Computed values

HSE06 run on regular As-As bond with added 2 H near the interface of Al2O3 on As-terminated In0.5Ga0.5As(001), at a depth of 1.2 Å in In₀.₅Ga₀.₅As, measured from interface 1 between its upper As-terminated (001) face and Al₂O₃ (remark: one site in one model; one charge is only metastable; includes a wider rearrangement of the stack; this method missed its lab check) finished: transition level above valence band of In0.5Ga0.5As (+2/+1) = 0.84 eV